Simulation summary

| Crystal | System | Functional | Remark | A_iso(183W) of the atom with the highest spin population, q = -1 [MHz] |
|---|---|---|---|---|
| W on Hf's site near the interface of monoclinic HfO2(001) on amorphous SiO2 | 1.1 Å into the monoclinic HfO2 from interface 2, at a site bonded to 7 O | HSE06 | one site in one model; this method missed its lab check | -148.4 |